Within TASK, interstitial O near the interface of SiO2 on 4H-SiC(11-20) (1.7 Å into the 4H-SiC from interface 2, bonded to 3 Si at charge +2, bonded to 1 C + 1 Si at charge -2) (remark: one site in one model; includes a wider rearrangement of the stack; the defect moves or rebonds away from this site; not converged with the cell's size; the same calculation in HSE06 missed its lab check) is found to have an ε(+2/0) − E_VBM, 4H-SiC of 0.80 eV.